formula  symmetry  method  density [g/cm³]  mean distance to the nearest neighbour [Å]  lattice constant a [Å]  mean distance from Cd to its 4 nearest neighbours [Å]  mean distance from Mg to its 4 nearest neighbours [Å]
MgCd₃Te₄  P4̄3m, cubic  PBEsol  5.323  2.796  6.479  2.812  2.786